Compound & Space group & Method & Result \\
\hline
S1 Se1 W1 & P$\bar{6}$m2, #187 & PBE+D3(BJ) & unit-cell parameter a 3.215 Å; c-axis length 24.95 Å; ρ$_{calc}$ 8.771 g cm⁻³; average nearest-neighbour interatomic distance 2.462 Å; shortest Se nearest-neighbour distance 2.523 Å; distance from selenium to the furthest atom in its first coordination sphere 2.529 Å \\
Ag3 Au3 Sn2 & Pm, #6 & DFT (PBEsol) & cell volume per atom 18.3 Å3/atom \\